{"compound": "film of tetragonal La2O2Te(102) on tetragonal BaTiO3(100)", "method": "r²SCAN+rVV10 with HSE06 band edges", "valence offset (film less substrate) [eV]": 2.52, "conduction offset (film less substrate) [eV]": 1.85}
{"compound": "orthorhombic YSi(001) grown on tetragonal Sr2ZnN2(001), coincidence cell 2", "method": "r²SCAN+rVV10", "shortest distance across [Å]": 2.21, "interface dipole [eV]": 2.58}
{"compound": "cubic ThN(100) on cubic MgS(100), coincidence cell 2", "method": "r²SCAN+rVV10 with HSE06 band edges", "remark": "this method failed a lab check: a barrier's change between two metals on one substrate", "electron barrier [eV]": 0.595, "hole barrier [eV]": 3.24}
{"compound": "InxAl1−xSb (x = 0.4375)/In0.4375Al0.5625As0.3125Sb0.6875 on a (001) In0.4375Al0.5625Sb substrate", "method": "HSE06 + SOC", "electron barrier from the first layer into the second [eV]": -0.325, "hole barrier from the first layer into the second [eV]": 0.0135, "theoretical first layer's gap [eV]": 1.12, "theoretical second layer's gap [eV]": 0.806}
{"compound": "Fm-3m Ag(100) on R-3m AgScO2(01-12)", "method": "r²SCAN+rVV10", "remark": "this method failed a lab check: work of separation", "work of separation [J/m²]": 1.04}
{"compound": "F-43m YNiSb(110) on Fm-3m KBr(100)", "method": "r²SCAN+rVV10 with HSE06 band edges", "valence offset (film less substrate) [eV]": 4.57, "conduction offset (film less substrate) [eV]": -0.542}
{"compound": "cubic GeTe(111) grown on hexagonal WSe2(0001)", "method": "r²SCAN+rVV10", "work of separation [J/m²]": 0.304, "shortest distance across [Å]": 3.09, "interface dipole [eV]": 0.145}
{"compound": "monoclinic Y2SiO5(20-1) grown on trigonal ZrS2(0001)", "method": "r²SCAN+rVV10", "work of separation [J/m²]": 0.755, "shortest distance across [Å]": 1.96, "interface dipole [eV]": -1.12}
{"compound": "Fm-3m Al(110) on Pnma YScO3(100), fit 2", "method": "r²SCAN+rVV10 with HSE06 band edges", "remark": "this method failed a lab check: a barrier's change between two metals on one substrate", "electron barrier [eV]": 2.08, "hole barrier [eV]": 4.22}
{"compound": "Ge/In0.0625Al0.9375As0.75P0.125Sb0.125 on a (110) GaAs substrate", "method": "HSE06 + SOC", "hole barrier from the first layer into the second [eV]": 0.903, "theoretical first layer's gap [eV]": 0.711, "theoretical second layer's gap [eV]": 1.55}
{"compound": "tetragonal YSi2(001) grown on orthorhombic Sc2Se3(001)", "method": "r²SCAN+rVV10", "remark": "this method failed a lab check: work of separation", "work of separation [J/m²]": 0.525}
{"compound": "I-42d ZnSnP2(101) on P63/mmc MoSe2(0001)", "method": "r²SCAN+rVV10", "work of separation [J/m²]": 0.222, "shortest distance across [Å]": 3.14, "interface dipole [eV]": 0.0277}
{"compound": "face-centered cubic Pt(111) on cubic BaSe(100)", "method": "r²SCAN+rVV10 with HSE06 band edges", "remark": "this method failed a lab check: a barrier's change between two metals on one substrate", "electron barrier [eV]": 1.11, "hole barrier [eV]": 1.56}
{"compound": "film of cubic CaS(100) on palmierite-type Ba3V2O8(01-12)", "method": "r²SCAN+rVV10 with HSE06 band edges", "valence offset (film less substrate) [eV]": 2.57, "conduction offset (film less substrate) [eV]": 0.622}
{"compound": "β-AlInxGa1−xO3 (x = 0.5)/β-AlxIn1−xGaO3 (x = 0.5) on a (010) β-Al0.25In0.5Ga1.25O3 substrate", "method": "a dielectric-dependent hybrid + SOC", "electron barrier from the first layer into the second [eV]": -0.165, "theoretical first layer's gap [eV]": 5.04, "theoretical second layer's gap [eV]": 4.66}
{"compound": "hexagonal MoP(10-10) grown on orthorhombic Ag3PS4(010)", "method": "r²SCAN+rVV10", "remark": "this method failed a lab check: work of separation", "work of separation [J/m²]": 0.501}
{"compound": "ScOBr/antimonene vdW heterojunction", "method": "r²SCAN+rVV10", "binding energy [meV/Å²]": 9.14, "spacing [Å]": 3.77, "interface dipole [eV]": -0.0767}
{"compound": "R-3m YOF(0001) on Fm-3m GeTe(111)", "method": "r²SCAN+rVV10 with HSE06 band edges", "valence offset (film less substrate) [eV]": -3.39, "conduction offset (film less substrate) [eV]": 2.99}
{"compound": "tetragonal AlGaAs2(100) [zincblende (110)] grown on orthorhombic Sb2Se3(100)", "method": "r²SCAN+rVV10", "work of separation [J/m²]": 0.809, "shortest distance across [Å]": 2.44, "interface dipole [eV]": 0.149}
{"compound": "B2 NdHg(100) grown on orthorhombic SrBi2Ta2O9(100)", "method": "r²SCAN+rVV10", "remark": "this method failed a lab check: work of separation", "work of separation [J/m²]": 3.87}
{"compound": "hexagonal Ba4Ta2O9(10-10) grown on sulvanite-type Cu3TaTe4(110)", "method": "r²SCAN+rVV10", "work of separation [J/m²]": 0.574, "shortest distance across [Å]": 1.87, "interface dipole [eV]": -1.87}
{"compound": "monoclinic Ga2O3(100) grown on chalcopyrite AgAlTe2(103)", "method": "r²SCAN+rVV10", "work of separation [J/m²]": 0.607, "shortest distance across [Å]": 1.78, "interface dipole [eV]": -0.862}
{"compound": "R-3m Bi2Se3(0001) on R-3c Al2O3(0001)", "method": "r²SCAN+rVV10", "work of separation [J/m²]": 0.406, "shortest distance across [Å]": 2.73, "interface dipole [eV]": -0.466}
{"compound": "AlxGa1−xN (x = 0.1875)/AlxGa1−xN (x = 0.3125) on a (0001) Al0.1875Ga0.8125N substrate", "method": "HSE06 + SOC", "electron barrier from the first layer into the second [eV]": 0.132, "theoretical first layer's gap [eV]": 3.60, "theoretical second layer's gap [eV]": 3.85}